| Formula | Space group | Theory | Result |
|---|---|---|---|
| BaLaYHfO6 | P2_1, no. 4 | r2SCANh | theoretical band gap 5.76 eV |
| Ag3PtSbTe4 | Pc, no. 7 | r2SCAN+rVV10 | density 8.44 g/cm³; energy above competing phases 88 meV/atom; cohesive energy 3.28 eV/atom; states at Fermi level 0.08 per eV per atom |